{"compound": "O12Pu3Rb4Sr", "space_group": "Im-3m", "method": "HSE06 hybrid DFT", "theoretical band gap [eV]": 1.99}